Q: What does HSE06 give for a regular Si-Si bond site near the interface in model 2 of the SiO₂/Si(001) stack (1.9 Å into the Si from interface 1, total charge 0, reaction: Si-Si + NH3 → Si-NH2 + H-Si) (remark: one path at one site in one model; an end point may not be fully relaxed; the path dips below its start; not checked against measurements)?
A: The initial-state energy on the reaction path, measured from the bare neutral site and isolated NH₃ is 0.29 eV.